Calculated properties

Compound & System & Theory & Remark & Segregation energy at the most favourable site relative to the corresponding bulk NiAl site, negative if bound [eV] \\
\hline
CsCl-type NiAl bicrystal with Si-for-Ni substitution at its Σ5 (210)[001] symmetric tilt boundary & 1.36 solute atoms per nm² & RPBE & not checked against measurements & -1.18 \\